DFT results

With HSE06@PBE, we obtain for o-hafnia (space group Pca2₁) (+0.8% uniaxial strain along [100]) a computed smallest direct gap of 6.521 eV. In experiments on unstrained HfO2 (phase not stated), the smallest direct gap is 5.9 eV. With PET-OMat-S+D3(BJ) (machine-learned potential), we obtain for trigonal tellurium (space group P3₂21) a wavenumber of the lowest-lying optical phonon at the Brillouin zone centre (negative if imaginary) of 82.26 cm⁻¹. With MACE-MPA-0 (machine-learned potential), we obtain for tetragonal Cs₃F₅Pd (space group P4/mbm) a mean atomic volume of 25 A^3/atom. With GGA-PBEsol, we obtain for monoclinic ordered Ge₀.₅Si₀.₅O₂ (space group C2) (at 12 GPa) a ρ of 3.880 g/cc, a mean NN distance of 1.635 Å, a shortest Si nearest-neighbour distance of 1.594 Å, a distance from silicon to the furthest atom in its first coordination sphere of 1.627 Å and a (V − V0)/V0 of -24.68 %. Calculations on O3-sodium cobalt oxide (+3% uniaxial strain along [1-100], other dimensions held) with GGA-PBEsol yield a wavenumber of the lowest-lying optical phonon at the Brillouin zone centre (negative if imaginary) of 181.1 cm⁻¹. Calculations on CsCl-type CdGd (space group Pm-3m) (on the lattice of TmCd) with GGA-PBEsol yield a net magnetization of 3.8 μ_B/atom. With HSE06@PBE, we obtain for orthorhombic Ba₂Bi₂Zn (space group Ibam) (+3% biaxial strain in the (010) plane) (remark: doubtful: the step to a band edge, which was taken from another method's bands, may not hold here) a computed smallest direct gap of 0.759 eV. With MACE-MPA-0 (machine-learned potential), we obtain for cubic Cl₆Cs₂ScTl (space group Fm-3m) (+0.8% biaxial strain in the (001) plane) a mean atomic volume of 36 A^3/atom. Calculations on zinc-blende AlAs (space group F-43m) (+3% shear strain between [001] and [110]) with mBJ yield a computed smallest direct gap of 2.508 eV. In the lab, unstrained AlAs (F-43m) shows a smallest direct gap of 3.13 eV. With GGA-PBE, we obtain for InGa3N3Sb (space group Pmm2) (+0.8% uniaxial strain along [100]) a near-Fermi-level density of states (DOS, window half-width ≈ 0.2 eV) of 0.135 states/eV per atom, a strain energy of 0.328 meV/atom and a tension-positive uniaxial stress of 0.857 GPa. Calculations on Cr4ZrMo3N8 (space group Cm) (-3.6% uniaxial strain along [010]) with PET-OMat-S (machine-learned potential) yield a mean atomic volume of 9 A^3/atom. Calculations on trigonal Ge₂Sc₂Te₅ (space group P-3m1) with GGA-PBE (remark: doubtful: it includes the strain energy of another functional's geometry) yield a formation energy from the elements of -0.7 eV/atom. Calculations on rhombohedral Hf₂CH (space group R-3m) with GGA-PBEsol yield a mean atomic volume of 12 A^3/atom. With SevenNet-0 (machine-learned potential), we obtain for monoclinic GeHf₂O₈Ti (space group Cm) (-0.5% biaxial strain in the (001) plane) a strain energy of 0.570 meV/atom and an average in-plane normal stress (+ tensile, − compressive) of -1.383 GPa. Calculations on orthorhombic ordered Hf₀.₅Ti₀.₅Si (space group Pmc2₁) (+1.5% biaxial strain in the (001) plane, other dimensions held) with GGA-PBE (remark: doubtful) yield a strain energy of 7.483 meV/atom. With GGA-PBEsol, we obtain for tetragonal ordered Ba₀.₅Sr₀.₅H₂ (space group P4/mmm) (remark: doubtful) a total (electronic + ionic) dielectric constant of 10. With GGA-PBE, we obtain for gallium antimonide (+3% uniaxial strain along [110]) a strain energy of 5.593 meV/atom and a tension-positive uniaxial stress of 2.050 GPa. With GGA-PBE, we obtain for MgZnGe2O4 (space group Cm) (remark: doubtful: it includes the strain energy of another functional's geometry) a formation energy from the elements of -1.4 eV/atom. With r²SCAN, we obtain for CrZrCN (space group R3m) (remark: not the ground state) a net magnetization of 0.7 μ_B/atom. Calculations on CsAgO (space group I4/mmm) with GGA-PBEsol yield a computed electronic band gap of 1.4 eV. Calculations on LiIn7 (space group P-6m2) (on the lattice of LiMg7) with LDA yield a near-Fermi-level density of states (DOS, window half-width ≈ 0.2 eV) of 0.396 states/eV per atom. Calculations on rhombohedral nickel monoaluminide (space group R-3m) with r²SCAN (remark: without LO-TO splitting) yield a highest phonon wavenumber at q = 0 (without LO–TO splitting) of 357 cm⁻¹. With rigid-ion Morse (force field), we obtain for rhombohedral O₆SiSnZn₂ (space group R3) a mean atomic volume of 10 A^3/atom. Calculations on rhombohedral CuFeMn₂Sb₂ (space group R3m) with GGA-PBE yield a net magnetization of 1.2 μ_B/atom.